First-principles data

Q: What does r²SCAN+U+rVV10 give for the (100) facet of CuCr2O7 (copper dichromate) (space group C2/c)?
A: The E_surf is 0.33 J/m².

Q: What does HSEsol give for RbNbO3 (rubidium niobate) (space group P4mm)?
A: The calculated energy gap is 3.10 eV.

Task: estimate the DFT (r2SCAN) result for a SrLa3Al2Ir2O12(11-20) slab (space group R-3).
Answer: E_surf 1.52 J/m²

Q: What does DFT (r2SCAN) give for Fe2Pt (space group Cmmm)?
A: The total magnetic moment per atom is 2.15 Bohr magnetons per atom.